DFT results

| compound | symmetry | case | theory | volume [Å³/atom] |
|---|---|---|---|---|
| scandium tantalum niobium nitride (Sc<sub>2</sub>TaNbN<sub>4</sub>) | #160 | superlattice period 1 + 1 | HSE06 hybrid DFT | 10.8 |